First-principles data

According to HSE06 ΔSCF on r²SCAN geometries, an In atom (neighbours O at 2.06, 2.08, 2.12, 2.15 and 2.49 Å; nearest metal In at 3.17 Å; 3.2 Å from the defect) at interstitial H (charge +1; as a hydroxyl; nearest metals In at 2.5 Å, In at 2.6 Å, In at 2.6 Å, In at 2.7 Å and In at 3.2 Å) in non-crystalline In–Ga–Zn oxide with [In]:[Ga]:[Zn] = 10:1:1 (remark: not checked against measurements; a learned potential made the glass; without the cell's charged background, about 0.2 eV higher per unit of positive charge) has a core-level In 3d binding-energy shift (relative to its element's mean in the defect-free film) of 0.31 eV. According to r²SCAN-D4/SMD//B3LYP-D4, the aqueous cleavage of the Ge-O bond of Ge(GeH3)3-OGeH3 (a cluster model of germanium's native oxide) by HCl (3 further explicit waters, etchant at 1 mol/L, its parts already together, associative path) (remark: this method missed its lab check) has a Gibbs energy of the reactant complex relative to the separated reactants (25 °C) of 7.1 kJ/mol, a Gibbs energy of the intermediate relative to the separated reactants (adduct, 25 °C) of 3.9 kJ/mol and a Gibbs energy of the product complex relative to the separated reactants (25 °C) of -0.7 kJ/mol.